Calculated properties

Ca4HgPb2 [R-3m] / DFT-HSE06 (remark: doubtful: so small a gap may close between the k-points) / calculated energy band gap: 0.09 eV
anti-CdCl2-type cesium monoxide [R-3m] / GW (G₀W₀@PBE) / calculated energy band gap: 1.66 eV; vs lab value: band gap 2.0 eV